optB86b-vdW run on In3GaPSb3 (R3m) finished: DOS within ~0.4 eV of E_F = 0.070 states/eV per atom
vdW-DF-C09 run on Mg5Y (10-10) surface (R32, #155), 9.6 Å thick film (remark: doubtful: it includes the strain energy of another functional's geometry) finished: surface energy γ = 1.05 J m-2
rev-vdW-DF2 run on Pd2Te3Se (P21), neutral Pd vacancy (next to 2 Se and 4 Te), 24-atom cell, from the pure elements (remark: doubtful: it includes the strain energy of another functional's geometry) finished: E_f = 1.00 eV
HSE06 hybrid DFT run on Hf2Ni12Si7 (P-3, #147), As replacing Si (6-fold site), 1 out of 14 (remark: doubtful: it includes the strain energy of another functional's geometry) finished: energy of substitution = 0.49 eV
DFT (PBEsol) run on Fe2CoGe (F-43m, #216), Be replacing Co, 1 out of 8 finished: energy of substitution = 0.68 eV
DFT (PBEsol) run on V10Si6C (P-31m, #162), Ta replacing vanadium (site 3 of 3), 1 out of 20 finished: energy of substitution = -0.15 eV
HSE12s run on Ge3As2P (C2/m, #12) finished: average electron effective mass = 0.37 m0
r²SCAN+SOC run on Ca2Cu4GaSi3 (P-4m2, #115), neutral Ca-on-Cu antisite (site 1 of 3), 30-atom supercell, elemental reference states (remark: doubtful) finished: E_f = 2.08 eV